Task: estimate the r2SCAN+rVV10 result for an Y monomer on Mo(110).
Answer: distance to the nearest Mo atom (at the easiest hop's saddle) 2.77 Å, height above the clean surface's outermost atom (at the easiest hop's saddle) 2.32 Å, Bader charge (at the easiest hop's saddle) 1.22 e and magnitude of its Hirshfeld spin moment (at the easiest hop's saddle) 0.00 μB